Computed values

CaLaCo2Ru2 intermetallic [No. 44]
functional: DFT (PBEsol)
formation energy from the elements: 0.04 eV atom⁻¹

copper iron ruthenium oxide (CuFeRu2O6) [No. 12]
functional: r2SCAN+U
formation energy from the elements: -1.25 eV atom⁻¹